Computed values

LiAgZnGeTe4 (space group I-4) | MACE-MPA-0 (machine-learned potential) | volume: 31.0 Å³ per atom
InCu2LaO4 (space group No. 164) | AM05 | volume: 16.0 Å³ per atom
TiHfSi (space group No. 139) | r2SCAN | volume: 17.1 Å³ per atom
TaVO4 (space group No. 109) | MACE-MPA-0 (machine-learned potential) | volume: 11.6 Å³ per atom
Y3O4I (space group No. 123) | r2SCAN | volume: 18.0 Å³ per atom
CaGaH5 (space group P21), +1% biaxial strain in the (001) plane | LDA | volume: 9.8 Å³ per atom
Sn3Se4Te2 (space group No. 12) | rVV10 | volume: 29.5 Å³ per atom
Ga3AsSb2 (space group No. 156) | PBEsol | volume: 26.6 Å³ per atom
Rh2Mo (space group No. 71) | r2SCAN | volume: 14.2 Å³ per atom
Zn4Sc3Si2 (space group No. 189) | HSE06 | volume: 16.7 Å³ per atom
Al2CuSe4 (space group No. 111) | r2SCAN | volume: 23.4 Å³ per atom
KGeO6I (space group P312) | PBEsol0 | volume: 14.4 Å³ per atom
Ru3MnSc2Si4 (space group No. 21) | MACE-MPA-0 (machine-learned potential) | volume: 15.9 Å³ per atom
CaAg2GeS4 (space group I222), +0.75% uniaxial strain along [100] | MS0 | volume: 22.6 Å³ per atom
KSbS (space group No. 11) | MACE-MPA-0 (machine-learned potential) | volume: 36.0 Å³ per atom
MgSr2B2S6 (space group No. 12) | PBEsol | volume: 20.5 Å³ per atom